Task: estimate the DFT-r2SCAN result for neutral V_{O} in K2NiPbN6O12 (Fm-3) (44-atom supercell, referenced to the pure elements).
Answer: energy of formation 2.42 eV

Task: estimate the DFT-PBEsol result for neutral V_{Ge} (site 2 of 5) in Ge13Si (R3) (42-atom supercell, Si-rich conditions) (remark: doubtful).
Answer: energy of formation 2.28 eV

Task: estimate the PET-OMAD-S (machine-learned potential) result for neutral Sn_{Si} (site 3 of 6) in Si3Ge2Sn (Pm) (24-atom supercell, referenced to the pure elements).
Answer: energy of formation 0.25 eV

Q: What does r2SCAN+D4+SOC give for neutral V_{Zn} (next to 4 Ag, 3 Al and 5 Zn) in Ag2Zn3Al2 (C2/m) (28-atom supercell, referenced to the pure elements) (remark: doubtful: it includes the strain energy of another functional's geometry)?
A: The energy of formation is 0.49 eV.

Task: estimate the DFT-r2SCAN result for neutral Ca_{Sr} in Sr2CaSbBr3 (P4/mmm) (28-atom supercell, referenced to the pure elements).
Answer: energy of formation 0.23 eV

Task: estimate the DFT-PBEsol result for neutral V_{O} (site 3 of 3) in LaCuO3 (P21/c) (40-atom supercell, referenced to the pure elements).
Answer: energy of formation 1.37 eV

Task: estimate the DFT-r2SCAN result for neutral V_{Na} in NaLi2BiBr6 (R3) (40-atom supercell, referenced to the pure elements).
Answer: energy of formation 4.47 eV

Q: What does DFT-PBEsol give for neutral O_{i} in HfRhSn (P-62c) (36-atom supercell, referenced to the pure elements)?
A: The energy of formation is -3.05 eV.